ZrS2Br2, chlorine incorporated on the bromine sublattice (Cl_Br) in a sheet, x_Cl = 3.57%; WC (remark: doubtful: the result may have an error that comes from the set-up or the analysis); EA: 4.59 eV
TlGeF2Br (space group P21/m), sheet, 1 layer; r2SCAN+rVV10 (remark: doubtful: it includes the strain energy of another functional's geometry); formation energy per atom: -1.67 eV per atom
Cd4Hg3S5Se2 (space group Cm), P substituting for S (site 4 of 5), 1 in 15; HSE06; calculated largest energy gap near the Fermi level: 0.777 eV; calculated energy gap between occupied and unoccupied states: 0.000 eV
Sc2PtPd (space group P4/mmm), neutral palladium-on-platinum antisite (Pd_Pt), 32-atom supercell; optB88-vdW; D(E) averaged from about 0.4 eV below to about 0.4 eV above EF: 0.697 states/eV per atom
W3MoSe4Te4 (space group P-6m2), Nb substituting for Mo, 1 in 4; r2SCAN (remark: doubtful: it includes the strain energy of another functional's geometry); energy of substitution: -0.98 eV
Ti2RhC(11-20) surface (space group R-3m), film thickness 5.9 Å; r2SCAN+SOC; D(E) averaged from about 0.2 eV below to about 0.2 eV above EF: 0.544 states/eV per atom
Al6PAs5 (space group Cm), neutral aluminum vacancy (V_Al) (site 3 of 4), 36-atom supercell; PBEsol; mean radial displacement of the defect's first coordination shell (positive outward): -0.152 Å; maximum host-atom displacement: 0.305 Å
AgAl (space group P-3); HSE06; D(E) averaged from about 0.4 eV below to about 0.4 eV above EF: 0.169 states/eV per atom